Compound & Symmetry & System & Theory & Lowest zone-center optical phonon frequency (negative if imaginary) [cm⁻¹] \\
\hline
monoclinic In$_{4}$Al$_{2}$NSbAs$_{4}$ & Pm, monoclinic & uniaxially strained by +1% along [100] & PBEsol & 33.21 \\
HfPdCuGa & F-43m & - & vdW-DF2 & 106.7 \\